First-principles data

compound, case, functional, remark, base-10 logarithm of the high-pressure-limit probability of reaction per collision at 100 °C, base-10 logarithm of the high-pressure-limit probability of reaction per collision at 200 °C, base-10 logarithm of the high-pressure-limit probability of reaction per collision at 300 °C, base-10 logarithm of the high-pressure-limit probability of reaction per collision at 400 °C
gas-phase oxidative addition of CH3OH at Rh(hfac)(CO)2 to form RhH(CH3O)(hfac)(CO)2, hfac: hexafluoroacetylacetonate, transition-state theory with Eckart tunneling on ωB97M-V//ωB97X-D3(BJ), this method missed its lab check on rates; may be far slower at low pressure, -29.1, -24.1, -20.8, -18.4
"gas-phase oxidative addition of SiH2Cl2 to the rhodium complex Rh(hfac)(CO)2, yielding Rh(SiH2Cl)(hfac)Cl(CO)2", hfac: hexafluoroacetylacetonate, transition-state theory with Eckart tunneling on ωB97M-V//ωB97X-D3(BJ), this method missed its lab check on rates; may be far slower at low pressure, -18.9, -16.2, -14.4, -13.1